First-principles data

DFT-PBEsol run on Hf-Ru-Ir compound Hf3Ru2Ir (space group P4/mmm, #123) finished: theoretical band gap = 0.00 eV
DFT-HSE06 run on Ti-Ta-Al compound TiTa2Al2 (space group P4/mbm, #127) finished: theoretical band gap = 0.00 eV
HISS run on strontium stannate (SrSnO3) (space group Cmcm, #63), -1.6% uniaxial strain along [100] finished: theoretical band gap = 5.25 eV; vs lab value: unstrained SrSnO3 (perovskite, Pnma): optical gap 4.06 eV
DFT-HSE06 run on tantalum niobium silicide (Ta2NbSi) (space group Ama2, #40), -1% biaxial strain in the (010) plane finished: theoretical band gap = 0.00 eV
DFT (LDA) run on ZrCuGe (space group P-62m) finished: theoretical band gap = 0.00 eV
rSCAN run on MgCdS2 (space group P4/mmm), on the lattice of MgCdSe2 finished: theoretical band gap = 0.69 eV
r2SCAN+SOC run on dimanganese boride (Mn2B) (space group I4/mcm, #140) finished: theoretical band gap = 0.00 eV; vs lab value: Mn2B (phase not stated): band gap 0 eV (a metal, no gap)
TM run on palladium silicide (Pd4Si) (space group Cmmm, #65) finished: theoretical band gap = 0.00 eV